Task: estimate the r2SCAN on r2SCAN+rVV10 geometries result for a free-standing (101) slab of tetragonal (P42/nmc) ZrO₂ with 6 cation layers (Miller indices referred to the 3.6 × 3.6 × 5.2 Å cell, 2 H₂O per face, 2 La_Zr + 1 V_O per 45 Å² surface cell, dopants in the middle layers) (remark: not checked against measurements).
Answer: solution energy (taking up hexagonal La2O3 and giving off monoclinic ZrO2) 0.110 eV per La